{"compound": "intermetallic LiVPtZn", "space_group": "#216", "method": "PBEsol", "lowest zone-centre optic mode frequency (negative when imaginary) [cm⁻¹]": 191.8}